Simulation summary

We ran r²SCAN on the Ir-Rh-Cd compound IrRh6Cd (space group P4/mmm) and found that its formation energy is 0.00 eV/atom.
When BeCd5Te6 (beryllium cadmium telluride) (space group P3m1) is calculated with SevenNet-l3i5 (machine-learned potential), the formation energy is -0.41 eV/atom.
We ran vdW-DF-cx on TeAsBr (space group P3m1) and found that its formation energy is -0.49 eV/atom.
We ran r²SCAN on V4GaGe (vanadium gallium germanide) (space group P4/mmm) and found that its formation energy is -0.30 eV/atom.